First-principles data

LiCuBr2 [P-4m2], two-dimensional (2D) nanosheet, 1L nanosheet by PBE+D3(BJ) -> electron affinity 3.03 eV
silicon(IV) sulfide (SiS2) [P21/c], two-dimensional (2D) nanosheet, 3-layer slab by PBE+D3 -> electron affinity 3.37 eV
HgTe [P3221], (10-10) surface, 15.1 Å film by DFT-PBE -> electron affinity 4.28 eV [observed: HgTe (F-43m): electron affinity 5.5 eV]
wulfenite (PbMoO4) [I41/a], (001) surface, 12.3 Å film by r2SCAN+rVV10 -> electron affinity 4.39 eV
lutetium oxide fluoride (LuOF) [R-3m], (0001)-oriented surface, thickness t = 18.6 Å by PBEsol+D3(BJ) -> electron affinity 1.82 eV
Sn2SeTe [R-3m], (11-20) surface, 4.3 Å film by DFT-PBEsol -> electron affinity 3.75 eV
dilithium oxide (Li2O) [Fm-3m], (111)-oriented surface, thickness t = 7.9 Å by DFT (r2SCAN) -> electron affinity 0.72 eV
rutile germanium(IV) oxide, (100)-oriented surface, thickness t = 4.4 Å by DFT-PBE -> electron affinity 5.74 eV
ordered GaP0.5As0.5 [P3m1], (11-20)-oriented surface, thickness t = 3.9 Å by DFT-PBE -> electron affinity 3.74 eV
ordered PbZr0.5Ti0.5O3 [Amm2], (010)-oriented surface, thickness t = 16.0 Å by DFT (LDA) -> electron affinity 3.44 eV
copper silver sulfide (AgCuS) [Cmcm], (010)-oriented surface, thickness t = 10.1 Å by hybrid DFT (HSE06) -> electron affinity 4.23 eV
Ga3P2As [Imm2], (010)-oriented surface, thickness t = 11.8 Å by RPBE -> electron affinity 3.98 eV
ordered PbTe0.5S0.5 [R-3m], (11-20)-oriented surface, thickness t = 6.5 Å by hybrid DFT (HSE06) -> electron affinity 4.36 eV
hexagonal gallium monophosphide, (10-10)-oriented surface, thickness t = 10.1 Å by PBE+D3(BJ)+SOC -> electron affinity 3.79 eV [observed: GaP (zincblende, F-43m): electron affinity 3.8 eV (298 K)]
diarsenic triselenide (As2Se3) [R-3m], two-dimensional (2D) nanosheet, 2-layer slab by r2SCAN+rVV10 -> electron affinity 4.62 eV
SnPtS4 [P2/m], two-dimensional (2D) nanosheet, 2-layer slab by HSE06@PBE -> electron affinity 4.63 eV
rock-salt PbSe [Fm-3m], (001) surface, 12.5 Å film by DFT (LDA) -> electron affinity 3.85 eV [observed: PbSe (Fm-3m): electron affinity 4.2 eV]
Sc2O3 [R-3], (11-20) surface, 8.1 Å film by DFT-PBE -> electron affinity 2.53 eV
ordered CuIn0.5Al0.5O2 [P-3m1], (10-10)-oriented surface, thickness t = 8.0 Å by r2SCAN+D3(BJ)-ATM -> electron affinity 4.17 eV
ferroelectric orthorhombic zirconium(IV) oxide, (100)-oriented surface, thickness t = 5.3 Å by AM05 -> electron affinity 3.30 eV [observed: ZrO2 (phase not stated): electron affinity 2.4 eV]
ordered CdS0.5Se0.5 [P4/mmm], (110)-oriented surface, thickness t = 11.0 Å by DFT (r2SCAN) -> electron affinity 4.85 eV
Si2CO2 [I-4m2], two-dimensional (2D) nanosheet, 2-layer slab by revPBE+D3(BJ) -> electron affinity 4.32 eV
Sn2PbGe3Se6, two-dimensional (2D) nanosheet by hybrid DFT (HSE06) (remark: doubtful) -> electron affinity 3.51 eV
barium metatantalate (BaTa2O6) [Pbam], (100)-oriented surface, thickness t = 9.1 Å by DFT-PBE -> electron affinity 2.93 eV